| formula | case | functional | remark | E_seg, 9th → 2nd layer (negative if favorable) [eV] |
|---|---|---|---|---|
| clean diamond(001)-2×1 | neutral Al atom on C's site, 1.01 nm² cell | r2SCAN+rVV10 | this method missed its lab check; a structure isn't fully relaxed; includes a rearrangement of the surface; its electronic state is in doubt; the dopant has lost some of that site's bonds | -4.80 |